DFT results

PBE0-D3(BJ)//ωB97X-D3(BJ) predicts that the product complex of the gas-phase reaction Al(CH3CH(CH3)O)(CH3)2 + SiF(OSiH3)3 → Al(CH3CH(CH3)O)(CH3)F + Si(CH3)(OSiH3)3 (singlet; second reactant: a molecular model of a fluoride; surface modeled: silica) (remark: not checked against measurements) has a relative enthalpy at 298 K (vs. separated reactants) of -157.8 kJ mol⁻¹. transition-state theory on HSE06-D3(BJ)//r2SCAN+rVV10 gives the etch step (*Ge)(*GeH)2Ge(NH2) + HF(g) → (*Ge)(*GeH)GeF(NH2) + *GeH2 (HF breaking the Ge-Ge chain bond) on slab of Ge(110) whose top-layer atoms are each capped with one H (simulation cell of 1.36 nm²) (remark: r2SCAN+rVV10 missed its lab check on barriers) a log10(r/s⁻¹) for barrier crossing per vacant site from the gas at 1 Torr and 25 °C of -28.5, a log10(r/s⁻¹) for barrier crossing per vacant site from the gas at 1 Torr and 250 °C of -15.2, a log10(r/s⁻¹) for barrier crossing per vacant site from the gas at 1 Torr and 600 °C of -8.0, a log10 of the elementary-step rate constant in s⁻¹ from the adsorbed state at T = 25 °C of -27.6, a log10 of the elementary-step rate constant in s⁻¹ from the adsorbed state at T = 250 °C of -10.4 and a log10 of the elementary-step rate constant in s⁻¹ from the adsorbed state at T = 600 °C of -1.1. r2SCAN + one-dimensional multiphonon theory with HSE06 coupling gives Pb on Ga's site in beta-Ga2O3 in C2/m (on the Ga site with 6 O neighbours at a mean 2.00 Å, net spin 0 μB at charge +1 and 1 μB at charge 0) (remark: one charge is never the lowest (negative U); from an extrapolated curve; near or past the s-wave limit, so it only shows fast capture; such values missed their lab check badly, and real capture can be far faster) an electron trapping cross-section at room temperature, direct multiphonon mechanism, trap charge +1 before capture of 4.2e-13 cm². DFT-HSE06 predicts that the O_As–Si_Ga center in zinc-blende gallium(III) arsenide (charge +1, spin 1/2, about C1 symmetry, nucleus: O with 1 Si at 1.62 Å and 1 Ga at 1.98 Å, part of the defect, 3.08 Å from the atom with the most spin) (remark: this charge is never the stable one) has a p contribution to the site's PAW-sphere spin magnetisation of 0.021 electrons. PBEsol on rescaled r2SCAN geometries gives interstitial Ar (Ar_i) diffusion in RhAl (rhodium aluminide) in Pm-3m, cubic (remark: not checked against measurements; the small cell strains the interstitial, raising its energy; the small cell strains the saddle, raising its energy; a lower path may have been missed) a classical energy barrier to three-dimensional migration (no ZPE) of 0.21 eV and a migration energy E_m for three-dimensional diffusion including r2SCAN ZPE of 0.19 eV. rev-vdW-DF2 gives CH2C on Ir(100) a d_min(C–Ir), adsorbate C to surface Ir of 2.15 Å, a d(C–C) in the adsorbate of 1.43 Å and an intramolecular C–H bond length of the adsorbed species of 1.09 Å. r2SCAN+rVV10 gives a substrate-free Hf0.5Zr0.5O2 film 8 cation layers thick, cut parallel to the (112) plane of the tetragonal P42/nmc crystal (cations ordered in alternating Hf and Zr planes, 3 HCl added to each face of the 37 Å² surface cell, Miller indices for a 3.6 × 3.6 × 5.2 Å cell) (remark: not checked against measurements; it may have no barrier to the lower form; sensitive to the arrangement of H; only metastable) a cation Bader charge averaged over cation layer 7 (layer 1 at the face with the higher vacuum level) of 2.66 e and a cation Bader charge averaged over cation layer 8 (layer 1 at the face with the higher vacuum level) of 2.63 e. r2SCAN ΔSCF on r2SCAN+rVV10 geometries gives a C atom (in C4H12NSi; bonded to 2 H, N and C; one of 2 alike) of the adsorbed product of the step SiH2(NEt2)2 → SiH2(NEt2)* + NEt2* on clean wurtzite ZnO(10-10) (surface coverage 0.75 nm⁻²) (remark: not checked against measurements; the product may have lower forms) a C 1s core-electron binding-energy shift referenced to the C with 2 H, N and C neighbours in gas-phase bis(diethylamino)silane of 0.21 eV, an initial-state part of the C 1s shift (relative to C bonded to 2 H, N and C in gaseous SiH2(NEt2)2) of 1.47 eV and a final-state (screening) part of the C 1s shift (relative to C bonded to 2 H, N and C in gaseous SiH2(NEt2)2) of -1.26 eV.